Computed values

elementary step HCOOH* + * → HCOO* + H* on Pt(111) / harmonic transition-state theory on rev-vdW-DF2 (remark: this method missed its lab check on barriers) / log10 kf(200 °C) in s⁻¹ 8.2 / log10 kf(300 °C) in s⁻¹ 8.9 / log10 kf(400 °C) in s⁻¹ 9.5 / common logarithm of the rate constant of the back reaction in s⁻¹ per site, at 300 °C and unit coverages 7.8 / log10 of the reaction probability per incident gas molecule at 300 °C -2.3
the reaction Mo(CH2CHCHCH2)3* → Mo(CH2CHCHCH2)2(CH2CHCHCH)* + H* on Mo(110) precovered with 11.4 H per nm², 1.75 nm² cell / harmonic transition-state theory on RPBE//rev-vdW-DF2 (remark: the barrier may be far too high, as the path may not begin at the reactant's lowest pose; may be too fast, as any rise to the separated fragments isn't counted) / log10 of the reactive sticking coefficient at 300 °C, neglecting site blocking by the layer -14.5
non-crystalline Hf2Si2O5N2, reaction Si-O + HCl → Si-Cl + H-O of one molecule with one Si-O bond, at a representative 1.62 Å Si–O bond, with the attacked Si coordinated by 4 O, and the leaving O by 1 Si and 2 Hf at 125° and 126° to that bond / r²SCAN+rVV10 (remark: this method missed its lab check on reaction energies; a learned potential made the glass; other bonds change too; the search is unsure in glasses with a metal; the molecule falls apart with no barrier; the attacked bond doesn't fully break) / ΔG of reaction at 25 °C, 1 bar per gas 3.15 eV / ΔG of reaction at 400 °C, 1 bar per gas 3.75 eV / ΔG of reaction at 900 °C, 1 bar per gas 4.52 eV
monoclinic hafnium oxide, nearest-neighbor Lu_{Hf}–In_{Hf} pair, total magnetic moment 1 μB for q = -1 and 0 μB for q = -2, metastable configuration at q = -1 / DD-r²SCAN (remark: one charge is never the lowest (negative U); the pair isn't bound at some charges) / E(−/2−) - E_VBM 1.17 eV / E_CBM - E(−/2−) 5.41 eV
amorphous In-Ga-Zn oxide (In:Ga:Zn = 1:1:4), O atom (bonded to 1 Ga and 2 Zn at 1.83 to 1.96 Å) (the higher in coupling of 2 such), defect-free, quenched sample 5 / r2SCAN meta-GGA (remark: such values missed their lab check; a learned potential made the glass) / ¹⁷O quadrupole coupling constant (C_Q) 5.15 MHz / electric field gradient asymmetry parameter 0.41
rock salt Al0.67Sc0.33N with As on 8.33% of the anion sites, stress-free, one quasi-random Al32Sc16N44As4 cell / r²SCAN+rVV10 / volume per cation site 20.59 Å3
amorphous indium gallium oxide with an atomic In:Ga ratio of 3:1, O atom (bonded to 4 In; 2.58 Å from the defect) at an O vacancy with one H 3.7 Å away (charge -1; as H on metal; the missing O was bonded to 2 In and 1 Ga; the metals nearest to the vacant site are In at 2.0 Å, In at 2.0 Å, In at 3.4 Å, In at 3.4 Å and In at 3.5 Å) / HSE06 on r²SCAN geometries (remark: such values missed their lab check; a learned potential made the glass; metals trap two of the electrons, and in HSE06 such forms are almost never as stable as charge +1) / ¹⁷O quadrupole coupling constant (C_Q) -2.04 MHz
tantalum carbide (TaC) (space group Fm-3m, #225), P_{i}, P kicks out one C and occupies its site, P2 partial pressure of 1 bar, neglecting compound formation / r2SCAN meta-GGA (remark: not checked against measurements; the small cell strains the interstitial, raising its energy) / log10 of the equilibrium concentration of dissolved P in atoms per host atom at 100 °C -88.2 / log10 of the equilibrium concentration of dissolved P in atoms per host atom at 400 °C -50.6 / log10 of the equilibrium concentration of dissolved P in atoms per host atom at 800 °C -33.2
amorphous gallium zinc oxide with an atomic Ga:Zn ratio of 2:1, O atom (bonded to 2 Ga and 1 Zn; 2.78 Å from the defect) at an O vacancy (charge 0; the missing O was bonded to 2 Ga and 1 Zn; nearest metals Ga at 1.5 Å, Ga at 1.6 Å, Zn at 3.3 Å, Ga at 3.3 Å and Ga at 3.5 Å) / r2SCAN meta-GGA (remark: not checked against measurements; a learned potential made the glass; with the core hole its sign may differ) / initial-state O 1s core-level binding energy shift relative to the O average in the defect-free film -0.10 eV / initial-state oxygen 1s core-electron binding energy minus that of the same atom without the defect -0.07 eV
germanium (Ge), nearest-neighbor Sn_{Ge}–N_{Ge} pair, experimental lattice constants, q = +1, C_3v point group / DFT (PBEsol) / mean bond length d_N–Ge from the defect N to its 3 nearest Ge atoms (64-atom host supercell, 1×1×1 k-mesh) 2.097 Å
SiH3OC(CH3)(CHC(CH3)(O)) adsorbed on Ni/Si-terminated NiSi(010) (axes b < a < c) / detailed balance with unit sticking on RPBE//rev-vdW-DF2 (remark: the same calculation in rev-vdW-DF2 missed its lab check on binding energies; a lower, chelated state may have been missed) / log10 k_des(200 °C) in s⁻¹ 10.2 / log10 k_des(300 °C) in s⁻¹ 12.2 / log10 k_des(400 °C) in s⁻¹ 13.6
amorphous Ga-Zn oxide (Ga:Zn = 1:2), O atom (bonded to 1 Ga and 2 Zn; 2.61 Å from the defect) at interstitial H (charge -1; as a hydroxyl; nearest metals Zn at 2.4 Å, Zn at 2.4 Å, Ga at 2.5 Å, Zn at 2.9 Å and Zn at 3.1 Å) / HSE06 on r²SCAN geometries (remark: such values missed their lab check; a learned potential made the glass; metals trap two of the electrons, and in HSE06 such forms are almost never as stable as charge +1; includes a lasting rearrangement of the glass) / ¹⁷O quadrupole coupling constant (C_Q) 5.07 MHz
a shorted capacitor of polar (Pca21) HfO2 (001) between W(110) electrodes, 8 cation planes thick, bcc W strained to fit the film, abrupt single-domain model, polarization counted from cubic fluorite, with 1/2 O removed and 1/2 N added for each outermost cation at its top interface, at the bottom electrode / PBEsol on r²SCAN+rVV10 geometries (remark: the same calculation in r2SCAN+rVV10 missed its lab check; includes any change in the interface's bonding) / switching-induced shift of the electron injection barrier (P away from minus toward the electrode) -0.59 eV
cubic Y2O3 (space group Ia-3), Al on Y's site next to Al on Y's site, in its lowest form at each charge / HSE06 hybrid DFT (remark: the supercell may bias an open shell's anisotropy; unreliable, as a carrier is only weakly bound; not checked against measurements) / defect level E(0/-1) − Ev, hydrostatic strain with ΔV/V₀ = +1.5% 5.134 eV / (0/-1) transition level above the valence band maximum under +2% biaxial (001) in-plane strain, for the lowest-energy orientation 5.124 eV / CTL (0/-1) from the valence band edge at +1% strain, [110] uniaxial loading, most favourable orientation 5.194 eV
Al(CH3)2_ads + RhCl(CO)2_ads → Al(CH3)2Cl_ads + Rh(CO)2_ads over Rh(100) / optB88-vdW//rev-vdW-DF2 (remark: this method puts whole depositions too far uphill) / reaction energy at infinite separation of the adsorbed species -0.29 eV
the reaction Hf(CH3O)(MeCp)(CH3)* → Hf(CH3O)(CH3)* + (MeCp)* on Si-terminated HfSi(210) (axes b < c < a) / harmonic transition-state theory on RPBE//rev-vdW-DF2 (remark: the barrier may be too low, as DFT didn't follow the whole path; a much lower path may exist) / log10 kf(200 °C) in s⁻¹ -4.1 / log10 kf(300 °C) in s⁻¹ -1.0 / log10 kf(400 °C) in s⁻¹ 1.2 / common logarithm of the rate constant of the back reaction in s⁻¹ per site, at 300 °C and unit coverages 7.1
palladium (111) surface, bare before adsorption, with 15.3 × 10¹⁴ O atoms/cm² adsorbed, reaction 1/2 O2(g) → O(surface), in-plane supercell area: 0.79 nm2 / rev-vdW-DF2//r²SCAN+rVV10 (remark: r2SCAN+rVV10 missed its lab check; a rebuilt layer, which a real surface needn't reach; its electronic state is in doubt; r2SCAN+rVV10's magnetism here may be an artefact) / cumulative average reaction energy up to this coverage, starting from zero -0.83 eV / average reaction energy from 11.5 per nm² to this coverage -0.59 eV
InGaZnO4 (amorphous, 6.9 surface OH per nm²), O atom (in C6H15O3Ti; bonded to C and Ti, and to Ga of the surface) of the adsorbed product of the step O-Ti(OiPr)3* + H2O → O-Ti(OH)(OiPr)2* + iPrOH (earlier: Ti(OiPr)4 binds at O-H and loses OiPr as iPrOH), coverage = 0.86/nm2 / PBEsol ΔSCF on r²SCAN+rVV10 geometries (remark: its lab check passed, but had no case like this; one small patch, and a learned potential made the glass; the surface is metastable, as it has a lower form; the product may have lower forms) / EB(O 1s) (adsorbate-free surface E_vac = 0, calibrated to one experimental line) 536.56 eV / O 1s binding energy shift relative to the substrate peak 1.91 eV
amorphous In2O3 (a-In2O3), O atom (neighbours In at 2.06 Å (which has 5 O), In at 2.12 Å (6 O), In at 2.35 Å (6 O)), quenched structure 5, no defects, broadening of 1 eV, energy axis shifted so the ZnO peak matches experiment / r²SCAN with half a core hole (remark: not checked against measurements; a learned potential made the glass) / O K-edge absorption intensity at the top of peak 1 of 3 (as a cross section) 0.90 Mb / oxygen K-edge photoabsorption cross section at peak 2 of 3 0.68 Mb / O K-edge absorption cross section at the 3rd of 3 peaks 0.94 Mb
silicon (Si), nearest-neighbor Se_{Si}–S_{Si} pair, ground-state configuration in each charge state / r2SCAN meta-GGA / relaxation volume for q = +1, EF at the VBM 5.1 Å3 / relaxation volume ΔV_rel of the +1 charge state, Fermi energy at the conduction band edge 2.3 Å3 / strain derivative of the defect formation energy, dE_f/dε, for biaxial tension in the (001) plane, q = +1, EF at the VBM -39 meV/% / strain sensitivity of the defect formation energy under [110] uniaxial tensile stress, signed minimum over orientations (q = +1, Fermi level at VBM) -60 meV/% / max. dE_f/dε over orientations (uniaxial stress ∥ [110], tensile ε > 0, q = +1, EF = E_VBM) 23 meV/%
Ni2Si (space group Pnma), Nb on Ni's site, the lowest of the inequivalent sites, rich limits set by the pure elements or spontaneous vacancies, ignoring other compounds / PBEsol on r²SCAN geometries (remark: not checked against measurements) / Nb impurity formation energy in the Ni-rich limit, referenced to bulk Nb 1.11 eV / Nb impurity formation energy in the Si-rich limit, referenced to bulk Nb 0.17 eV
GaSb:Te (F-43m, N_Te = 5.5×10²⁰ cm⁻³, 3.12% of Sb sites), neutral dopants in a periodic supercell, lattice constants fixed at the undoped r2SCAN+rVV10 values, without SOC / LAK on r²SCAN geometries (remark: not checked against measurements) / Ω_cell × rms electron–dopant matrix element Mkk′ for k and k′ 0.89 Å⁻¹ apart at 0.14 eV from the band edge 65 eV Å³
Cu(acac)2 adsorbed on Al-terminated θ-CuAl2(001) precovered with 10.9 O per nm², 1.83 nm² cell, acac: acetylacetonate / rev-vdW-DF2 (remark: this method missed its lab check on clean surfaces; the surface itself rearranges; the layer rearranges into a lower form than its reference; an adsorbed state may be short-lived; it may split as it lands; the layer has a lower arrangement that the search missed; the clean surface was searched harder than the layer; it binds differently on the clean surface) / adsorption energy relative to that on the clean surface (positive = destabilized) 0.51 eV
vacancy-compensated Sr-doped Pca2₁ Hf0.5Zr0.5O2, Sr on 3.12% of cation sites and vacancies on 1.56% of O sites, epitaxially strained to the (111) plane of the polar phase at 0% biaxial strain, in its own lowest-energy orientation, single Zr16Hf15SrO63 SQS / r²SCAN+rVV10 / mean Bader net atomic charge on strontium 1.59 e / mean Bader net atomic charge on hafnium 2.73 e / mean Bader net atomic charge on zirconium 2.69 e / mean Bader net atomic charge on oxygen -1.36 e
Cu diffusion along the Σ13 (510)[001] symmetric tilt grain boundary in fcc Al / r2SCAN meta-GGA (remark: this method missed its lab check) / energy of Cu in the substitutional position above its ground-state configuration there 0.00 eV / relative energy of the substitutional Cu–vacancy pair on Al sites, referenced to the most stable Cu state there 0.25 eV / Cu interstitial(cy) energy relative to the Cu ground-state configuration there 0.10 eV
c-boron nitride, Ti_{B}, charge 0, spin 1/2, about D2d symmetry, nucleus: Ti with 4 N at 1.85 Å, part of the defect and with the most spin / PBEsol on HSE06 geometries (remark: transition-metal guests' couplings missed their lab check; much of the isotropic part may be the PAW potential's error; the orbital term is left out, and may be large) / ⁴⁷Ti Fermi contact term a_iso 25.7 MHz
an N vacancy near the interface of SiO2 on GaN(1-100), 6.2 Å into the GaN from interface 1, total charge +2, reaction: H in the N vacancy → the vacancy + H on a nearby anion / HSE06 hybrid DFT (remark: one path at one site in one model; not checked against measurements) / reaction energy ΔEr (EFS − EIS) 1.17 eV
AlP:C (F-43m, N_C = 7.6×10²⁰ cm⁻³, 3.12% of P sites), periodic neutral impurities, r2SCAN lattice of the undoped host, spin-orbit coupling neglected / LAK on r²SCAN geometries (remark: not checked against measurements) / rigid-band EV − EF of the undoped host at the same hole density 0.129 eV / DOS at the Fermi level in the rigid-band approximation (undoped host, same hole density) 8.6e+21 per eV per cm³
gaseous Mg(EtCp)(OH), name: (ethylcyclopentadienyl)(hydroxo)magnesium / ωB97M-V//ωB97X-D3(BJ) (remark: not checked against measurements) / vertical ionisation energy (VIE) 8.50 eV / first adiabatic ionization energy 8.11 eV
bare (0001)-oriented cobalt surface, ordered monolayer of the phosphonic acid C10H6F17O3P (R-PO(OH)2 → RPO3H* + ½ H2, R = 1H,1H,2H,2H-perfluorodecyl), molecular coverage 3.17 nm⁻², 1 per periodic cell / rev-vdW-DF2 / tail gauche bond count 0 per cell / mean number of adsorbate–substrate bonds 2 per molecule / mean bonding distance between oxygen in the molecule and cobalt in the surface 2.01 Å
protolytic ligand substitution of Ti(CH3)Cl3(g) with CH3CH(CH3)OH(g) that produces Ti(CH3CH(CH3)O)(CH3)Cl2(g) and releases HCl(g) / ωB97M-V//ωB97X-D3(BJ) (remark: this method missed its lab check on transition metals' reaction enthalpies) / reaction enthalpy ΔHr (298 K) -14.9 kJ mol⁻¹ / reaction Gibbs energy ΔrG at 100 °C and 1 bar -8.2 kJ mol⁻¹ / reaction Gibbs energy ΔrG at 200 °C and 1 bar -5.4 kJ mol⁻¹ / reaction Gibbs energy ΔrG at 300 °C and 1 bar -2.6 kJ mol⁻¹ / reaction Gibbs energy ΔrG at 400 °C and 1 bar 0.3 kJ mol⁻¹
interstitial H near the interface of orthorhombic HfO2(100) on amorphous SiO2, 1.0 Å into the amorphous SiO2 from interface 2, bonded to 1 O at charge +1, bonded to 1 Hf + 1 Si at charge -1 / r2SCAN meta-GGA (remark: one site in one model; shallow levels aren't counted) / q_stable at EF = E_VBM of orthorhombic HfO2 1 e / lowest-formation-energy charge state at the CBM of orthorhombic HfO2 -1 e